compound & space group & case & method & remark & result \\
\hline
disilicon dinitride oxide (Si2ON2) & Cmc2_1 & arsenic at an interstitial site (As_i) & DD-RSH-CAM & a lower state may be missing; a further charge may be stable; this method missed its lab check & upper limit of the stable charge-state range 3 e; lower end of the stable charge-state range -3 e \\
m-hafnium oxide & - & oxygen divacancy (V_O–V_O), charge -1, spin 1/2, on the O site with 4 Hf at a mean 2.20 Å and the O site with 4 Hf at a mean 2.20 Å, about Ci symmetry, nucleus: O with 3 Hf at 2.04 to 2.13 Å, 3.69 Å from the atom with the most spin, mean of 2 alike & r2SCAN on HSE06 geometries & in a test radical the isotropic part was over 25% off the all-electron value & ¹⁷O A_iso -3.68 MHz; ¹⁷O axial hyperfine parameter b with A∥ = a + 2b -0.61 MHz \\
amorphous 1:3:2 indium-gallium-zinc oxide & - & O atom (bonded to 2 Ga and 1 Zn; 3.46 Å from the defect) at interstitial H (charge -1; as H on metal; nearest metals Zn at 1.8 Å, In at 1.8 Å, Ga at 2.6 Å, Zn at 2.9 Å and Zn at 3.0 Å) & HSE06 on r2SCAN geometries & such values missed their lab check; a learned potential made the glass; usually not the lowest form at this charge & ¹⁷O quadrupole coupling C_Q (eQV_zz/h) -4.85 MHz \\
sulfur at the coincidence-lattice interface of copper (111) with the nitrogen-terminated (111) face of TiN & - & substituting for Cu 1.4 Å from the interface plane, one solute atom per 0.66 nm², matched at 4:3 surface cells, rotated by 30°, TiN strained by -2.4% and -2.4% & DFT (r2SCAN) & not checked against measurements; an idealized interface, with no sites tried inside the TiN & solute segregation energy, referenced to a substitutional site in bulk Cu (negative values favour segregation) -0.05 eV \\